DFT results

Crystal  Space group  Method  Elastic constant (C11) [GPa]  Elastic constant (C12) [GPa]  Elastic constant (C13) [GPa]  Elastic constant (C22) [GPa]  Elastic constant (C23) [GPa]  Elastic constant (C33) [GPa]
Ca2LaSi4  Immm  r2SCAN meta-GGA  153  42.3  30.8  121  32.6  136